Calculations on an O(i) center in wurtzite GaN (P63mc) (charge -1, spin 1/2, about Cs symmetry, nucleus: Ga with 1 O at 1.80 Å and 3 N at 1.93 to 1.94 Å, 3.13 Å from the atom with the most spin) with DD-PBE0 on HSE06 geometries (remark: this charge is never the stable one) yield a ⁶⁹Ga quadrupolar coupling constant C_Q of 38.8 MHz and a ∫(ρ↑ − ρ↓) dV over the atom's Voronoi cell of -0.004 electrons.
With r2SCAN + T-matrix and Boltzmann transport, we obtain for S on Ge's site in diamond-cubic Ge (Fd-3m) (neutral, 1e20 defects/cm³) (remark: this method missed its lab check; rough, as its electronic state depends on the k-points; sensitive to a small gap between the defect's levels) a κ_lat at 300 K with the defects modeled as pure mass disorder of 55.4 W/m-K and a κ_lat at 300 K with the defect modeled as a pure force-constant perturbation of 30.6 W/m-K.
Calculations on H* + TaI5* → HI* + TaI4* on Si-terminated TaSi2(10-12) with harmonic transition-state theory on r2SCAN+rVV10//rev-vdW-DF2 (remark: the same calculation in rev-vdW-DF2 missed its lab check on barriers; the barrier may be far too high, as the path may not begin at the reactant's lowest pose; only an estimate, as no saddle converged) yield a log10 of the forward rate constant in s⁻¹ at 200 °C, per site at unit coverages of -12.8, a log10 of the forward rate constant in s⁻¹ at 300 °C, per site at unit coverages of -8.1, a log10 of the forward rate constant in s⁻¹ at 400 °C, per site at unit coverages of -4.9 and a lg(k_rev/s⁻¹) at 300 °C, site-normalised, unit coverages of -6.2.
With GGA-PBEsol, we obtain for a free-standing 0.61 nm diameter [110] nanowire of Co (Fm-3m) (7 atoms per repeat) an average change in bond distances from the unrelaxed bulk cut to the optimized geometry of -2.3 % and a greatest width of the nanowire between atomic centres of 4.7 Å.
With r2SCAN meta-GGA, we obtain for wurtzite-type GaN with calcium substituted on 16.7% and niobium on 8.33% of the cation sites (stress-free, one quasi-random Ga36Ca8Nb4N48 cell) (remark: the same calculation in r2SCAN+rVV10 missed its lab check) a high-frequency relative permittivity ε_∞ perpendicular to c of 5.90 and a high-frequency dielectric constant parallel to the c axis of 5.98.
With harmonic transition-state theory on rev-vdW-DF2, we obtain for the surface dissociation step B2(ad) → 2 B(ad) on molybdenum(110) (remark: this method missed its lab check on barriers; the saddle has no imaginary mode on a rigid slab) a log10 of the forward rate constant in s⁻¹ at 200 °C of 8.1, a log10 of the forward rate constant in s⁻¹ at 300 °C of 9.0, a log10 of the forward rate constant in s⁻¹ at 400 °C of 9.7 and a lg(k_rev/s⁻¹) at 300 °C, site-normalised, unit coverages of 11.2.
With GGA-PBEsol, we obtain for rock salt Ga0.75Sc0.25N with La on 4.17% of the cation sites (stress-free, one quasi-random Ga34Sc12La2N48 cell) (remark: not checked against measurements) a lattice parameter a of 4.429 Å.
With r2SCAN on r2SCAN+rVV10 geometries, we obtain for a C atom (in C5H10O2; bonded to 3 H and C; one of 3 alike) of reacted tBuCOOH (turned into C6H13O2 (with CH3 from the slab, on Si)) on (101) surface of α-cristobalite SiO2 bearing 2.4 trimethylsiloxy and 2.4 OH groups per square nanometer (coverage 0.61 per nm²) (remark: one of several forms of this termination; other products may be lower) a ground-state Bader charge of C of 0.00 e, a final-state Bader charge of C, including the core-hole charge of -1.12 e, an adsorbate Bader electron gain in the core-hole state (overstates charge transfer) of 0.17 and a range of initial-state C 1s core-level shifts among like atoms (max − min) of 0.07 eV.